Calculated properties

We ran PBEsol on randomly placed Ir atoms on Rh sites in Rh (Fm-3m) (25.0 per 100 lattice sites) and found that its RMS atomic displacement from lattice sites is 0.01 angstrom and its maximum principal strain relative to the perfect crystal at equal volume, in any cell, ±2 percentage points is 0.1 %.
When site-exchange disorder in Co<sub>2</sub>Si (Pnma) (long-range order parameter 0.74, where 1 is ordered and 0 random, begun with parallel moments) is calculated with PBEsol, the RMS atomic displacement from lattice sites is 0.19 angstrom and the maximum principal strain relative to the perfect crystal at equal volume, in any cell, ±2 percentage points is 2.1 %.